According to HSE06 hybrid DFT, MgSc$_2$SiO$_6$ in R$\bar{3}$ has a lattice constant a of 5.190 Å, a lattice constant c of 12.69 Å, a density of 4.012 g/cm³ and a mean distance to the nearest neighbour of 1.871 Å.
According to r2SCAN+D3(BJ), Ga$_2$As$_2$Se$_3$Te$_3$ in P2/m has a formation energy of -0.17 eV per atom.